formula, symmetry, method, net magnetic moment μ [μB per atom]
Sc₂Zr₃O₉, No. 2, r²SCAN, 0.00
barium metatitanate, No. 36, r²SCAN, 0.00